Calculated properties

hydroxylated monoclinic HfO2(-111) slab carrying 2.3 terminal OH groups, 2.3 bridging OH groups and 2.3 H2O molecules per square nanometer of surface, surface Hf atom (bonded to 6 O, and to N of the adsorbate; 1.9 Å below the adsorbate-free surface's top heavy atom) beside reacted Hf(NEtMe)4 (turned into C12H33HfN4 (with H from the slab, on Hf and O)), adsorbed at an areal density of 0.76/nm² / r²SCAN ΔSCF on r²SCAN+rVV10 geometries (remark: its lab check passed, but had no case like this; other products may be lower; less sure for a transition metal in a compound) / core-level Hf 4f7/2 binding-energy shift (relative to the substrate's own line) 0.06 eV / initial-state part of the Hf 4f7/2 shift (relative to the substrate's own line) 0.13 eV / final-state (screening) part of the Hf 4f7/2 shift (relative to the substrate's own line) -0.07 eV